We ran HSE06 on the Si-Zn pair (Si$_{\mathrm{Al}}$–Zn$_{\mathrm{Al}}$) in wurtzite AlN (P6$_{3}$mc) (lowest-energy configuration for each charge state) (remark: not checked against measurements) and found that its defect relaxation volume for q = 0 is 0.2 Å3, its dE_f/dε for biaxial strain in the (001) plane, tension positive, q = 0 is 6 meV/%, its lowest slope of formation energy vs. tensile strain among defect orientations, uniaxial stress along [100], charge 0 is -6 meV/% and its strain derivative of the defect formation energy for uniaxial stress along [100] (tensile strain positive), charge state 0, maximum over defect orientations is 6 meV/%.
We ran LAK ΔSCF on r2SCAN geometries on an O atom (neighbours Zn at 1.92 Å (which has 4 O), Zn at 1.93 Å (4 O), In at 2.06 Å (5 O), Zn at 2.32 Å (4 O); 3.52 Å from the defect) at an O vacancy (charge +2; the missing O was bonded to 2 In and 1 Zn; nearest metals In at 2.4 Å, In at 2.4 Å, Zn at 2.7 Å, Zn at 3.0 Å and Zn at 3.4 Å) in In-Zn-O in the amorphous phase (In:Zn at. ratio 1:3) (remark: not checked against measurements; a learned potential made the glass; without the cell's charged background, about 0.2 eV higher per unit of positive charge) and found that its oxygen 1s core-level binding energy minus its mean value in the film without defects is 0.00 eV.
We ran r2SCAN+rVV10 on an uncharged 180° domain wall in NbOI$_{2}$-type NbOCl$_{2}$ monolayer (at +4% strain along the metal-oxygen chain axis with the other axis held, started within a pair of chains, two walls per 2 cells) (remark: not checked against measurements; the wall may be at a saddle, and functionals differ widely) and found that its DW energy E$_{DW}$ (negative if the striped state is preferred) is 2.38 meV/Å and its peak polar displacement between the walls normalised to that of the uniformly polarised layer is 0.99.
When an O atom (bonded to 4 In; 2.27 Å from the defect) at an O vacancy (charge +2; the missing O was bonded to 3 In; nearest metals In at 2.1 Å, In at 2.3 Å, In at 2.4 Å, In at 3.0 Å and In at 3.2 Å) in amorphous In-Ga-Zn oxide (In:Ga:Zn = 5:1:6) is calculated with r2SCAN (remark: such values missed their lab check; a learned potential made the glass; the sign means little, as η is near 1), the ¹⁷O QCC (C_Q) is 1.62 MHz and the quadrupole asymmetry parameter η is 0.92.
When C-doped AlAs (F-43m, 6.25% of Al sites substituted, 1.4×10²¹ cm⁻³) (neutral dopants in a periodic supercell, undoped r2SCAN lattice parameters, without SOC) is calculated with HSE06 on r2SCAN geometries (remark: not checked against measurements), the fraction of the conduction band edge state on carbon is 5.9 % and the minority-minus-majority spin splitting of the conduction band minimum (CBM) is 0.058 eV.
We ran PBEsol on C diffusion along the Σ9 (114)[1-10] symmetric tilt grain boundary in fcc Cu (remark: the same calculation in r2SCAN missed its lab check) and found that its interstitial C migration energy along [1$\bar{1}$0] is 0.82 eV and its interstitial C migration energy along [22$\bar{1}$] is 1.48 eV.
We ran RPBE//rev-vdW-DF2 on the reaction AlH3(N(CH3)3)* → AlH3* + N(CH3)3* on Al-terminated γ-TiAl(110) precovered with 6.6 I per nm² (in-plane cell area 1.37 nm²) (remark: the layer rearranges into a higher form than its reference, and a lower one may exist; it may split as it lands; the surface itself rearranges; may include a further rebuilding of the surface; no saddle, and the path may rise further; the reactant is unbound in this method, so this means little) and found that its barrier along the proposed path, relative to the adsorbed reactant is 0.55 eV.
When carbon-doped AlP (F-43m) with a dopant concentration of 3.8×10²⁰ atoms/cm³ (1.56% of the phosphorus replaced) (neutral dopants in a periodic supercell, undoped r2SCAN lattice parameters, without SOC) is calculated with r2SCAN (remark: not checked against measurements), the doped-to-undoped band velocity ratio at the Fermi surface, corrected for supercell band folding is 0.98, the fraction of spectral weight remaining in the unfolded band at the Fermi surface (FS) is 98 %, the fraction of the band's weight on carbon at the Fermi surface is 1.4 % and the host band weight on the substitution site before doping (at the Fermi surface) is 1.3 %.
When the reaction AlH3(N(CH3)3)* → AlH3* + N(CH3)3* on Al-terminated Al3Ta(110) precovered with 7.2 Br per nm² (1.4 nm² cell) is calculated with harmonic transition-state theory on r2SCAN+rVV10//rev-vdW-DF2 (remark: the same calculation in rev-vdW-DF2 missed its lab check on clean surfaces' barriers; the surface itself rearranges; the layer has a lower arrangement that the search missed; may include a further rebuilding of the surface; the saddle is mainly another motion than the bond's breaking; may be too fast, as any rise to the separated fragments isn't counted), the log10(k$_{f}$/s⁻¹) at 200 °C is 4.9, the log10(k$_{f}$/s⁻¹) at 300 °C is 6.3 and the log10(k$_{f}$/s⁻¹) at 400 °C is 7.3.
When a Pd-for-Ga substitution in ZB GaAs (charge -1, spin 1, about C3v symmetry, nucleus: Ga with 4 As at 2.41 to 2.47 Å, 3.95 Å from the atom with the most spin, mean of 3 alike) is calculated with r2SCAN on HSE06 geometries (remark: the ground state is unsure; sensitive to the k-mesh; the isotropic part lacks core polarization; in a test radical the isotropic part was over 25% off the all-electron value), the isotropic hyperfine parameter a(⁶⁹Ga) is 30.3 MHz and the ⁶⁹Ga anisotropic hyperfine parameter b (A∥ = a + 2b) is 2.21 MHz.
When Se on O's site in alpha-MoO3 (Pnma) (on the 4c site with 1 Mo neighbours at a mean 1.67 Å) is calculated with HSE06 (remark: a less sure level; an unsure finite-size correction; the host's gap is unsure), the charge-state transition level (6+/4+) referenced to the VBM is 1.40 eV and the charge-state transition level (6+/4+) under the CBM is 2.12 eV.
When dissociation of adsorbed C$_{2}$H$_{4}$ into 2 adsorbed CH$_{2}$ on the Al-terminated Ni$_{2}$Al$_{3}$(10$\bar{1}$1) surface is calculated with RPBE//rev-vdW-DF2, the activation barrier relative to the adsorbed reactant is 1.72 eV and the E$_{TS}$ relative to the gas-phase reactant is 0.55 eV.
When the reaction Ru(C6H6)(chd)* + O* → Ru(cyclo[CH2CHCHCHCHCH])(C6H6)* + OH* on Ru(10-11) (chd: 1,3-cyclohexadiene) is calculated with r2SCAN+rVV10//rev-vdW-DF2 (remark: the same calculation in rev-vdW-DF2 missed its lab check), the energy barrier measured from the isolated adsorbed reactants is 2.33 eV.
We ran HSE06 on the Ga-Ga pair (Ga$_{\mathrm{Zr}}$–Ga$_{\mathrm{Zr}}$) in monoclinic ZrO$_{2}$ (P2$_{1}$/c) (charge -1, spin 1/2, about C1 symmetry, nucleus: O with 2 Zr at 2.02 to 2.04 Å and 1 Ga at 2.07 Å, 2.56 Å from the atom with the most spin) (remark: this charge is never the stable one) and found that its oxygen-17 hyperfine interaction tensor eigenvalue closest to zero is -0.08 MHz, its principal component of A(¹⁷O) with the second-largest magnitude is -0.20 MHz, its largest-magnitude principal value of the ¹⁷O hyperfine tensor is -23.9 MHz and its core-polarization contribution to the ¹⁷O isotropic hyperfine coupling constant is 6.41 MHz.
When a substitutional Y dopant in diamond-cubic Ge (at the measured lattice, charge 0, spin 1/2, about C3v symmetry, nucleus: Ge with 4 Ge at 2.46 to 2.52 Å, 2.52 Å from the atom with the most spin, mean of 3 alike) is calculated with r2SCAN on HSE06 geometries (remark: this charge is never the stable one; probably depends on the cell's size; sensitive to the k-mesh), the site spin magnetisation (Voronoi-cell integration) is 0.030 electrons.
We ran r2SCAN+rVV10//rev-vdW-DF2 on Ir(hfac)(CO)2 adsorbed on Ir(211) precovered with 5.5 CH3 per nm² (1.82 nm² cell, hfac: hexafluoroacetylacetonate) (remark: the same calculation in rev-vdW-DF2 missed its lab check on clean surfaces; an adsorbed state may be short-lived) and found that its E$_{ads}$ − E$_{ads}$(clean surface), positive if weaker is 1.62 eV.
When a surface Rh atom (bonded to H and 9 Rh; level with the adsorbate-free surface's top heavy atom; one of 2 alike) beside reacted MeSH (split into CH3S (on Rh) and H (on Rh)) on clean Rh(111) (areal coverage of 1.01 per square nanometer) is calculated with r2SCAN on r2SCAN+rVV10 geometries (remark: other products may be lower), the ground-state q$_{Bader}$(Rh) is -0.02 e and the Bader atomic charge q(Rh) in the core-hole final state, hole charge counted is -0.14 e.
When a freestanding 2H-phase WS$_{2}$ monolayer with one W atom replaced by Mo under 4% in-plane biaxial tension is calculated with HSE06 (remark: a lower bound, as the guest's own compounds aren't counted; not checked against measurements), the formation energy of the neutral defect under W-rich conditions, with μ_Mo referenced to bcc Mo is -0.20 eV and the formation energy of the neutral defect under S-rich conditions, with μ_Mo referenced to bcc Mo is -2.79 eV.
We ran optB88-vdW on rev-vdW-DF2 geometries on an ordered monolayer of the thiol C6H5F9S (R-SH → RS* + ½ H2, R = 1H,1H,2H,2H-perfluorohexyl) on clean Pt(111) (3 molecules per square nanometre, with 1 in the computational cell) (remark: this kind of calculation missed its lab check; such changes were mostly too negative; noisy by about 0.05 eV) and found that its Φ$_{coated}$ − Φ$_{uncoated}$ is -0.89 eV.
We ran rev-vdW-DF2 on AlH(Me-amd) adsorbed on Al/Cu-terminated θ-CuAl2(101) (Me-amd: N,N'-dimethylacetamidinate) and found that its r(C–C) within the adsorbate is 1.49 Å and its Al-H bond length of the adsorbed species is 1.59 Å.
When an Ni atom dissolved interstitially in amorphous Nb$_{2}$O$_{5}$ (0 charge state, average over supercells) is calculated with r2SCAN (remark: a learned potential made the glass; charge or spin leaves the guest in some cells; an electronic state is unsure), the Q$_{Bader}$(Ni) at the saddle point of the migration path is 0.77 e, the total magnetization at the diffusion saddle point is 0.0 μ_B, the d$_{NN}$(Ni) at the migration transition state is 1.92 Å and the E$_{strain}$ of the glass (transition state of migration) is 0.97 eV.
We ran LAK ΔSCF on r2SCAN geometries on an O atom (of a hydroxyl; neighbours In at 2.22 Å (which has 6 O), In at 2.24 Å (5 O), In at 2.41 Å (4 O); H at 0.989 Å; 0.99 Å from the defect) at interstitial H (charge -1; as a hydroxyl; nearest metals Ga at 2.4 Å, In at 2.5 Å, In at 2.6 Å, In at 2.6 Å and In at 2.9 Å) in In-Ga-O in the amorphous phase (In:Ga at. ratio 2:1) (remark: a learned potential made the glass; it may ionize in a larger cell; metals trap two of the electrons, and in HSE06 such forms are almost never as stable as charge +1; without the cell's charged background, about 0.2 eV higher per unit of positive charge) and found that its oxygen 1s core-level binding energy minus its mean value in the film without defects is 1.17 eV.
When the reaction CH3CH2OH* → CH3CH2O* + H* on Mo(110) precovered with 1.8 CH2CHCHCH2 per nm² (1.12 nm² cell) is calculated with optB88-vdW//rev-vdW-DF2 (remark: not checked against measurements; the layer has a lower arrangement that the search missed), the energy of reaction with all species adsorbed separately is -1.68 eV.
When an O atom (bonded to 1 In, 1 Ga and 1 Zn; 2.85 Å from the defect) at an O vacancy holding two H (charge +2; as one H on metal and a hydroxyl; the missing O was bonded to 2 In and 1 Ga; nearest metals Ga at 1.8 Å, In at 2.1 Å, In at 2.5 Å, Ga at 2.9 Å and Zn at 3.1 Å) in a-InGaZnO (In:Ga:Zn = 2:3:1) is calculated with r2SCAN (remark: not checked against measurements; a learned potential made the glass; without the cell's charged background, about 0.2 eV higher per unit of positive charge; with the core hole its sign may differ), the O 1s BE shift (initial state only) vs. mean O BE of the defect-free film is -0.11 eV and the initial-state O 1s core-level binding energy shift relative to the same atom in the defect-free structure is 0.23 eV.